Computed values

## Si(100)-(2×1) with every dimer capped by one OH and one H, the OH groups aligned on one side of the row, Zr atom (in C11H24N3Zr; bonded to 3 N and 5 C, and to O of the surface) of reacted ZrCp(NMe2)3 (turned into C11H24N3Zr (with H from the slab, on O)), adsorbate coverage of 0.85 per nm²
r²SCAN ΔSCF on r²SCAN+rVV10 geometries results
remark: not checked against measurements; other products may be lower; less sure for a transition metal in a compound
initial-state part of the Zr 3d5/2 shift (relative to Zr bonded to 3 N and 5 C in gaseous ZrCp(NMe2)3): 1.08 eV